Computed values

crystal; space group; functional; result
Li2AlBS4; I-4; rMGGAC; calculated energy band gap 3.91 eV
Zr3S3Se2Te; P3m1; optB86b-vdW; E_f -1.47 eV/atom